DFT results

Crystal, Space group, System, Method, Te–B nearest-neighbour bond length for charge +2 [Å], off-centre displacement of the Te atom at charge +2 [Å], Te–B nearest-neighbour bond length for charge 0 [Å], off-centre displacement of the Te atom at charge 0 [Å], Te–B nearest-neighbour bond length for charge -2 [Å], off-centre displacement of the Te atom at charge -2 [Å]
B4C, Cm, "Te on C's site, on the 2a site with 6 B neighbours at a mean 1.74 Å", DD-RSH-CAM, 1.97, 0.27, 2.01, 0.37, 2.07, 0.99